Computed values

According to HSE06 + SOC, CuBiSrOSe2 (P21/m) has an intrinsic carrier conc. (T = 900 K) of 5.7e+16 per cm³.
At the HSE06 + SOC level, Rh3HfB (Pm-3m) shows an intrinsic carrier conc. (T = 300 K) of 4.5e+18 per cm³, an intrinsic carrier conc. (T = 600 K) of 2.8e+19 per cm³ and an intrinsic carrier conc. (T = 900 K) of 6.6e+19 per cm³.
At the r2SCAN + SOC level, Ag5(AsO4)F2 (Amm2) (remark: The undoped crystal's own electrons and holes change the coefficient by 10 μV/K or more up to 10²⁰ per cm³ at 300 K, up to 10²⁰ at 600 K and up to 10²¹ at 900 K, and the second set's often at heavier doping and lower temperature too. Those values, of which some even have their sign reversed, hang on the gap, and on giving electrons and holes the same relaxation time. r2SCAN usually makes a gap too narrow. HSE06 gives these bands a gap of 1.15 eV) shows an intrinsic carrier conc. (T = 300 K) of 8.6e+18 per cm³, an intrinsic carrier conc. (T = 600 K) of 3.7e+19 per cm³ and an intrinsic carrier conc. (T = 900 K) of 7.9e+19 per cm³.
At the r2SCAN + SOC level, CdHg2MgSe4 (I-42m) (remark: The undoped crystal's own electrons and holes change the coefficient by 10 μV/K or more up to 10¹⁸ per cm³ at 600 K and up to 10¹⁹ at 900 K, and the second set's often at heavier doping and lower temperature too. Those values, of which some even have their sign reversed, hang on the gap, and on giving electrons and holes the same relaxation time. r2SCAN usually makes a gap too narrow. HSE06 gives these bands a gap of 1.03 eV) shows an intrinsic carrier conc. (T = 600 K) of 4.2e+16 per cm³ and an intrinsic carrier conc. (T = 900 K) of 5.9e+17 per cm³.
At the HSE06 + SOC level, Ba3CrN3 (P63/m) shows an intrinsic carrier conc. (T = 300 K) of 1.1e+20 per cm³, an intrinsic carrier conc. (T = 600 K) of 1.7e+20 per cm³ and an intrinsic carrier conc. (T = 900 K) of 2.4e+20 per cm³.
According to r2SCAN + SOC, SnHgAg2Te3S (Cm) (remark: The undoped crystal's own electrons and holes change the coefficient by 10 μV/K or more up to 10¹⁸ per cm³ at 300 K, up to 10¹⁹ at 600 K and up to 10²⁰ at 900 K, and the second set's often at heavier doping and lower temperature too. Those values, of which some even have their sign reversed, hang on the gap, and on giving electrons and holes the same relaxation time. r2SCAN usually makes a gap too narrow. HSE06 gives these bands a gap of 0.43 eV) has an intrinsic carrier conc. (T = 300 K) of 2e+17 per cm³, an intrinsic carrier conc. (T = 600 K) of 3.4e+18 per cm³ and an intrinsic carrier conc. (T = 900 K) of 1.4e+19 per cm³.
At the HSE06 + SOC level, BaCu4S3 (Cmcm) shows an intrinsic carrier conc. (T = 600 K) of 5.5e+15 per cm³ and an intrinsic carrier conc. (T = 900 K) of 1.8e+17 per cm³.
At the HSE06 + SOC level, NbGa3 (I4/mmm) shows an intrinsic carrier conc. (T = 300 K) of 4.5e+20 per cm³, an intrinsic carrier conc. (T = 600 K) of 5e+20 per cm³ and an intrinsic carrier conc. (T = 900 K) of 5.6e+20 per cm³.
According to HSE06 + SOC, Bi4GeSe7 (P-3m1) has an intrinsic carrier conc. (T = 300 K) of 2.2e+16 per cm³, an intrinsic carrier conc. (T = 600 K) of 9.6e+17 per cm³ and an intrinsic carrier conc. (T = 900 K) of 6.1e+18 per cm³.
At the HSE06 + SOC level, Ga3AgAs2Se2 (P-4m2) shows an intrinsic carrier conc. (T = 600 K) of 2e+15 per cm³ and an intrinsic carrier conc. (T = 900 K) of 8.1e+16 per cm³.
At the r2SCAN + SOC level, SnAg2BaSe4 (I222) (remark: The undoped crystal's own electrons and holes change the coefficient by 10 μV/K or more up to 10¹⁸ per cm³ at 600 K and up to 10¹⁹ at 900 K, and the second set's often at heavier doping and lower temperature too. Those values hang on the gap, and on giving electrons and holes the same relaxation time. r2SCAN usually makes a gap too narrow. HSE06 gives these bands a gap of 0.88 eV) shows an intrinsic carrier conc. (T = 300 K) of 1.4e+15 per cm³, an intrinsic carrier conc. (T = 600 K) of 2.5e+17 per cm³ and an intrinsic carrier conc. (T = 900 K) of 2.3e+18 per cm³.
According to r2SCAN + SOC, In4ZnP4S (R3m) (remark: The undoped crystal's own electrons and holes change the coefficient by 10 μV/K or more up to 10¹⁸ per cm³ at 900 K, and the second set's often at heavier doping and lower temperature too. Those values hang on the gap, and on giving electrons and holes the same relaxation time. r2SCAN usually makes a gap too narrow. HSE06 gives these bands a gap of 1.36 eV) has an intrinsic carrier conc. (T = 600 K) of 9.8e+14 per cm³ and an intrinsic carrier conc. (T = 900 K) of 4.6e+16 per cm³.